Computed values

- diamond cubic Si [Fd-3m], Ir on Si's site, charge 0, spin 1/2, about C3v symmetry, nucleus: Si with 4 Si at 2.35 to 2.36 Å, 3.95 Å from the atom with the most spin, mean of 3 alike: PBEsol on HSE06 geometries site spin magnetisation (Voronoi-cell integration) 0.038 electrons
- monoclinic hafnium oxide, Sn–vacancy complex (Sn_Hf–v_O), charge -1, spin 1/2, on the O site with 3 Hf at a mean 2.08 Å, about C1 symmetry, nucleus: Hf with 6 O at 2.03 to 2.19 Å, 3.4 Å from the atom with the most spin: r2SCAN on HSE06 geometries site spin magnetisation (Voronoi-cell integration) 0.102 electrons
- 4H-silicon carbide, Ti–vacancy complex (Ti_Si–v_Si), 4H polytype, charge -3, spin 1/2, on the hexagonal site of Si and the quasi-cubic site of Si, about C1 symmetry, nucleus: Si with 4 C at 1.83 to 1.91 Å, 1.83 Å from the atom with the most spin, the lower in isotropic coupling's size of 2 such: DD-PBE0 on HSE06 geometries site spin magnetisation (Voronoi-cell integration) 0.011 electrons
- quartz (silica) [P3₂21], Ge–vacancy complex (Ge_Si–v_O), charge +1, spin 1/2, about C1 symmetry, nucleus: Si with 4 O at 1.61 to 1.62 Å, 3.11 Å from the atom with the most spin: DFT-HSE06 (remark: this charge is never the stable one) site spin magnetisation (Voronoi-cell integration) 0.009 electrons, atomic s spin population ρ_s (PAW sphere) 0.003 electrons, p-orbital spin population in the atom's PAW sphere 0.005 electrons, d-projected spin magnetization within the atom's PAW sphere 0.002 electrons